Simulation summary

When orthorhombic MoPb3O8 (Immm, orthorhombic) is calculated with r2SCAN, the calculated density is 8.255 g/cm³, the average nearest-neighbor distance ⟨d_NN⟩ is 2.034 Å, the cell parameter a is 6.817 Å, the lattice constant b is 7.018 Å, the unit-cell parameter c is 7.111 Å and the average distance from Pb to its 6 nearest neighbors is 2.259 Å. We ran PBEsol on MgCd2Zn3S6 (P31m) and found that its calculated density is 4.096 g/cm³, its average nearest-neighbor distance ⟨d_NN⟩ is 2.366 Å, its cell parameter a is 6.784 Å, its unit-cell parameter c is 6.486 Å, its average distance from Mg to its 4 nearest neighbors is 2.409 Å and its average distance from Cd to its 4 nearest neighbors is 2.495 Å. We ran PBEsol on tetragonal Cd3ZnSe4 (I-42m, tetragonal) and found that its calculated density is 5.637 g/cm³, its average nearest-neighbor distance ⟨d_NN⟩ is 2.516 Å, its cell parameter a is 5.964 Å, its unit-cell parameter c is 11.90 Å and its average distance from Se to its 4 nearest neighbors is 2.583 Å. When SrPb2Zr3F18 (Immm) is calculated with r2SCAN, the calculated density is 3.489 g/cm³, the average nearest-neighbor distance ⟨d_NN⟩ is 2.070 Å, the cell parameter a is 6.304 Å, the lattice constant b is 8.918 Å, the unit-cell parameter c is 18.93 Å and the average distance from Sr to its 6 nearest neighbors is 2.424 Å. When Fe2Co2Ni5Au3 (Cm) is calculated with PBEsol, the calculated density is 12.55 g/cm³, the average nearest-neighbor distance ⟨d_NN⟩ is 2.480 Å, the cell parameter a is 7.241 Å, the lattice constant b is 7.460 Å, the unit-cell parameter c is 5.748 Å and the lattice parameter β (conventional cell) is 108.3 deg. When monoclinic Ca2SOCl2 (C2, monoclinic) is calculated with HSE06+D3, the calculated density is 2.385 g/cm³, the average nearest-neighbor distance ⟨d_NN⟩ is 2.230 Å, the average distance between each O atom and its closest neighbour is 1.663 Å and the average distance between each S atom and its closest neighbour is 1.663 Å. When Mg3SbAs5 (Cc) is calculated with r2SCAN, the calculated density is 4.613 g/cm³, the average nearest-neighbor distance ⟨d_NN⟩ is 2.566 Å, the cell parameter a is 8.107 Å, the lattice constant b is 8.682 Å, the unit-cell parameter c is 11.65 Å and the lattice parameter β (conventional cell) is 90.62 deg. When triclinic Zn3CdSn4As6Sb2 (P1, triclinic) is calculated with r2SCAN, the calculated density is 5.559 g/cm³, the average nearest-neighbor distance ⟨d_NN⟩ is 2.544 Å, the cell parameter a is 7.389 Å, the lattice constant b is 7.398 Å, the unit-cell parameter c is 8.550 Å and the average distance from Cd to its 4 nearest neighbors is 2.664 Å. We ran r2SCAN on monoclinic MgYRh2SnSi (C2/m, monoclinic) and found that its calculated density is 7.026 g/cm³, its average nearest-neighbor distance ⟨d_NN⟩ is 2.590 Å, its cell parameter a is 15.41 Å, its lattice constant b is 4.267 Å, its unit-cell parameter c is 7.566 Å and its lattice parameter β (conventional cell) is 117.7 deg. When monoclinic Sr6As2PAt3 (C2/m, monoclinic) is calculated with r2SCAN, the calculated density is 4.995 g/cm³, the average nearest-neighbor distance ⟨d_NN⟩ is 3.197 Å, the cell parameter a is 7.996 Å, the lattice constant b is 13.85 Å, the unit-cell parameter c is 8.456 Å and the lattice parameter β (conventional cell) is 108.4 deg. We ran r2SCAN+rVV10 on monoclinic Al4Si4TeSe3 (Pm, monoclinic) and found that its calculated density is 3.313 g/cm³, its average nearest-neighbor distance ⟨d_NN⟩ is 2.427 Å, its cell parameter a is 6.659 Å, its lattice constant b is 3.852 Å, its unit-cell parameter c is 11.64 Å and its lattice parameter β (conventional cell) is 101.0 deg. When MnNi3Te2Se2 (Cmm2) is calculated with PBEsol, the calculated density is 6.713 g/cm³, the average nearest-neighbor distance ⟨d_NN⟩ is 2.320 Å, the cell parameter a is 7.637 Å, the lattice constant b is 7.698 Å, the unit-cell parameter c is 5.421 Å and the average distance from Se to its 4 nearest neighbors is 2.281 Å. We ran r2SCAN on Sr3CaPd4Ag4 (Pmm2) and found that its calculated density is 7.516 g/cm³, its average nearest-neighbor distance ⟨d_NN⟩ is 2.949 Å, its cell parameter a is 5.550 Å, its lattice constant b is 5.795 Å, its unit-cell parameter c is 7.969 Å and its average distance from Ca to its 16 nearest neighbors is 3.338 Å. When orthorhombic Na3BaSr2AsSb2 (Amm2, orthorhombic) is calculated with HSE06, the calculated density is 4.089 g/cm³, the average nearest-neighbor distance ⟨d_NN⟩ is 3.179 Å, the cell parameter a is 4.846 Å, the lattice constant b is 14.38 Å, the unit-cell parameter c is 8.158 Å and the average distance from Ba to its 11 nearest neighbors is 3.665 Å. When In3GaAl2Te6 (Cm) is calculated with HSE06+D3, the calculated density is 5.050 g/cm³, the average nearest-neighbor distance ⟨d_NN⟩ is 2.662 Å, the cell parameter a is 18.29 Å, the lattice constant b is 4.195 Å, the unit-cell parameter c is 10.98 Å and the lattice parameter β (conventional cell) is 105.6 deg. We ran r2SCAN on cubic Nb4MnFe3 (Im-3m, cubic) and found that its calculated density is 8.513 g/cm³, its average nearest-neighbor distance ⟨d_NN⟩ is 2.660 Å, its average distance from Mn to its 8 nearest neighbors is 2.660 Å and its average distance from Fe to its 8 nearest neighbors is 2.660 Å. We ran HSE06 on orthorhombic Pb4Mg2Ge2SeS7 (Fmm2, orthorhombic) and found that its calculated density is 5.972 g/cm³, its average nearest-neighbor distance ⟨d_NN⟩ is 2.707 Å, its cell parameter a is 7.886 Å, its lattice constant b is 11.47 Å, its unit-cell parameter c is 16.30 Å and its average distance from S to its 6 nearest neighbors is 2.851 Å. When orthorhombic TaVCuPtPd12 (Immm, orthorhombic) is calculated with r2SCAN, the calculated density is 12.48 g/cm³, the average nearest-neighbor distance ⟨d_NN⟩ is 2.696 Å, the cell parameter a is 7.659 Å, the lattice constant b is 7.807 Å, the unit-cell parameter c is 7.864 Å and the average distance from V to its 12 nearest neighbors is 2.725 Å. When monoclinic SrCaRuGa (Pm, monoclinic) is calculated with r2SCAN, the calculated density is 3.979 g/cm³, the average nearest-neighbor distance ⟨d_NN⟩ is 2.804 Å, the average distance from Sr to its 6 nearest neighbors is 3.228 Å and the average distance from Ca to its 6 nearest neighbors is 3.110 Å. When Au4Ag2Cd3 (C2/m) is calculated with r2SCAN, the calculated density is 13.55 g/cm³, the average nearest-neighbor distance ⟨d_NN⟩ is 2.893 Å, the cell parameter a is 12.76 Å, the lattice constant b is 4.025 Å, the unit-cell parameter c is 6.738 Å and the lattice parameter β (conventional cell) is 108.2 deg. When monoclinic LaPrNi4In2 (C2/m, monoclinic) is calculated with PBEsol, the calculated density is 8.463 g/cm³, the average nearest-neighbor distance ⟨d_NN⟩ is 2.564 Å, the cell parameter a is 10.30 Å, the lattice constant b is 8.071 Å, the unit-cell parameter c is 8.678 Å and the lattice parameter β (conventional cell) is 126.0 deg. When orthorhombic LaNdNi4Ge2Sb2 (Imma, orthorhombic) is calculated with PBEsol, the calculated density is 8.464 g/cm³, the average nearest-neighbor distance ⟨d_NN⟩ is 2.589 Å, the cell parameter a is 6.011 Å, the lattice constant b is 6.013 Å, the unit-cell parameter c is 19.68 Å and the average distance from La to its 17 nearest neighbors is 3.269 Å. As measured, CdTe (F-43m) has a density of 5.86 g/cm³ (300 K). We ran PBEsol on tetragonal CdTe (I4/m, tetragonal) and found that its calculated density is 4.934 g/cm³, its average nearest-neighbor distance ⟨d_NN⟩ is 2.758 Å and its average distance from Cd to its 4 nearest neighbors is 2.822 Å. When In8Bi3P5 (C2) is calculated with r2SCAN, the calculated density is 5.568 g/cm³, the average nearest-neighbor distance ⟨d_NN⟩ is 2.628 Å, the cell parameter a is 13.90 Å, the lattice constant b is 10.63 Å, the unit-cell parameter c is 8.813 Å and the lattice parameter β (conventional cell) is 128.8 deg.